Simulation summary

## bare (001) surface of C54-TiSi<sub>2</sub>, C atom (in C3H9Si; bonded to 3 H and Si, and to Ti of the surface) of reacted SiMe3F (split into C3H9Si (on Si and Ti) and F (on Ti)), θ = 0.64 nm⁻²
r2SCAN+rVV10 results
remark: the thin slab distorts; the surface is metastable, as it has a lower form; other products may be lower
minimum C–H bond length: 1.09 Å
longest C–H bond length: 1.10 Å
bond length d(C-Si): 1.90 Å
carbon–titanium bond distance to the surface: 2.70 Å
vertical offset Δz from the highest non-H atom of the pre-adsorption surface: 2.7 Å

## Si(100)-(2×1), with one H on each dimer atom, etch step (*Si)2(*SiH)Si• + CHF3(g) → (*Si)2(*SiH)SiF + CHF2(g) (the dangling bond taking F from CHF3), 1.18 nm² cell
transition-state theory on HSE06-D3(BJ)//r2SCAN+rVV10 with a CCSD(T) cluster correction results
remark: this method missed its lab check on barriers; semilocal DFT tends to lower or remove radicals' barriers
log10 reaction rate (s⁻¹ per free site, from gas, 1 Torr, 25 °C): -23.1
log10 reaction rate (s⁻¹ per free site, from gas, 1 Torr, 250 °C): -11.8
log10 reaction rate (s⁻¹ per free site, from gas, 1 Torr, 600 °C): -5.6
log₁₀[k(25 °C)/s⁻¹] for reaction from the adsorbed complex: -14.6
log₁₀[k(250 °C)/s⁻¹] for reaction from the adsorbed complex: -2.7

## amorphous Ga2O3, H atom (neighbours Ga at 1.63 Å (which has 5 O), Ga at 1.65 Å (4 O); nearest O at 2.40 and 2.43 Å) at an O vacancy holding one H (charge 0; as H on metal; the missing O was bonded to 3 Ga; nearest metals Ga at 1.5 Å, Ga at 2.0 Å, Ga at 3.0 Å, Ga at 3.2 Å and Ga at 3.3 Å)
r²SCAN results
remark: not checked against measurements; a learned potential made the glass; this form is never the stable one in HSE06
isotropic hyperfine constant A<sub>iso</sub> of ¹H: 2.1 MHz
¹H hyperfine interaction along the principal axis of weakest coupling: 1.1 MHz
intermediate-magnitude principal value of the ¹H hyperfine tensor: 1.4 MHz
¹H HFCC (largest-magnitude principal component): 3.7 MHz

## amorphous ternary oxide containing indium and gallium in a mole ratio of 1 to 5, O atom (bonded to 3 Ga; 2.33 Å from the defect) at an O vacancy (charge +2; the missing O was bonded to 3 Ga; nearest metals Ga at 1.8 Å, Ga at 2.3 Å, Ga at 2.4 Å, Ga at 2.5 Å and In at 3.5 Å)
LAK on r2SCAN geometries results
remark: such values missed their lab check; a learned potential made the glass
¹⁷O QCC (C_Q): 5.08 MHz